Simulation summary

[r2SCAN] GdRhSnH2 in P63/mmc: shear modulus = 41 GPa, Young's modulus = 109 GPa